Calculated properties

- ZnRu₃Nb₂ (Cmmm): r²SCAN single-crystal elastic constant C11 339 GPa, single-crystal elastic constant C12 163 GPa, single-crystal elastic constant C13 189 GPa, single-crystal elastic constant C22 367 GPa, single-crystal elastic constant C23 178 GPa, single-crystal elastic constant C33 376 GPa